First-principles data

alpha-Ga2O3 [R-3c], Pt on Ga's site by r2SCAN with HSE06 band edges (remark: spin-orbit coupling matters here, and is left out; less sure for a partly filled d or f shell; the host's gap may be too narrow) -> (2+/+) defect level above the top of the valence band 0.77 eV, (2+/+) defect level below the bottom of the conduction band 3.87 eV
Cl_S in freestanding 1L WS2 (2H phase, biaxial strain ε = +2%) by dielectric-dependent range-separated hybrid r2SCAN (remark: depends on the cell's size; such values missed their lab check) -> (+/0) defect level above the top of the valence band 1.54 eV, (+/0) defect level below the bottom of the conduction band 0.88 eV, defect level ε(+1/0) with respect to the vacuum level -4.78 eV
w-aluminium nitride, Zr atom occupying an Al lattice site, net spin moment: 1 μB for charge 0, 2 μB for charge -1 by r²SCAN (remark: this method missed its lab check) -> (0/-) defect level above the top of the valence band 4.65 eV, (0/-) defect level below the bottom of the conduction band 0.26 eV
quartz (silicon(IV) oxide) [P3_221], Cr atom occupying a Si lattice site, net magnetization 3 μB (q = -1), 4 μB (q = -2), metastable geometry for q = -2 by HSE -> (-/2-) defect level above the top of the valence band 7.28 eV, (-/2-) defect level below the bottom of the conduction band 0.55 eV